According to r²SCAN, NbP5O15 in C2 has a ρ of 2.73 g/cc, an energy above the convex hull of competing phases of 37 meV per atom and a cohesive energy of 5.42 eV/atom. According to r²SCAN, Li₂MgF₄ in Pbam, orthorhombic has a ρ of 2.79 g/cc, an energy above the convex hull of competing phases of 32 meV per atom and a cohesive energy of 4.62 eV/atom.